Crystal  Space group  Theory  Mixing energy relative to BaS6 and SrS6 in the C2/c structure [meV atom⁻¹]
BaSrS12  C2  HSE06  0.296